Simulation summary

formula; space group; case; functional; remark; result
L12 ScAl3; -; -; GGA-PBEsol; -; "density of states N(E) averaged over approximately E_F ± 0.2 eV 0.330 states/eV per atom; Fermi-surface average of v_F 7.137 10⁵ m/s"
Li4Ag2ZnSn; R3m; on the lattice of Li4Ag2ZnGe; revTPSS; -; density of states N(E) averaged over approximately E_F ± 0.2 eV 0.265 states/eV per atom
Co3Ni3Cd2N2; P-4m2; -; BLYP; -; "density of states N(E) averaged over approximately E_F ± 0.2 eV 0.848 states/eV per atom; degree of spin polarisation around E_F -53.02 %; largest atomic spin magnetic moment 1.080 μ_B"
ScRuPd; Imma; -; GGA-PBEsol; -; density of states N(E) averaged over approximately E_F ± 0.2 eV 0.768 states/eV per atom
NbMo3N4; P2/m; on the lattice of HfMo3N4; SCAN; -; density of states N(E) averaged over approximately E_F ± 0.2 eV 0.468 states/eV per atom
face-centered cubic Ru; -; -; GGA-PBE; -; "density of states N(E) averaged over approximately E_F ± 0.2 eV 1.122 states/eV per atom; Fermi-surface average of v_F 6.639 10⁵ m/s"
WMo2CrN4; P3m1; -; GGA-PBEsol; doubtful; density of states N(E) averaged over approximately E_F ± 0.2 eV 0.492 states/eV per atom
NaAlSi; P4/nmm; +1% biaxial strain in the (110) plane; PBE+D3(BJ); -; "density of states N(E) averaged over approximately E_F ± 0.2 eV 0.140 states/eV per atom; E_strained − E_unstrained 0.984 meV atom⁻¹; ⟨σ_∥⟩ (tension positive) 0.764 GPa"
B1 NbC; -; -0.8% biaxial strain in the (001) plane; GGA-PBEsol; -; "density of states N(E) averaged over approximately E_F ± 0.2 eV 0.354 states/eV per atom; Fermi-surface average of v_F 8.284 10⁵ m/s; E_strained − E_unstrained 3.921 meV atom⁻¹; ⟨σ_∥⟩ (tension positive) -6.701 GPa"
Ga2NSb; P-4m2; -; LDA; -; "density of states N(E) averaged over approximately E_F ± 0.2 eV 0.446 states/eV per atom; Fermi-surface average of v_F 6.486 10⁵ m/s"
AgBSi; P63/mmc; at 10 GPa; GGA-PBE; -; density of states N(E) averaged over approximately E_F ± 0.2 eV 0.141 states/eV per atom
Fe3Co; R-3m; +1% uniaxial strain along [11-20]; GGA-PBE; doubtful; "density of states N(E) averaged over approximately E_F ± 0.2 eV 1.545 states/eV per atom; degree of spin polarisation around E_F 13.03 %; E_strained − E_unstrained 0.775 meV atom⁻¹"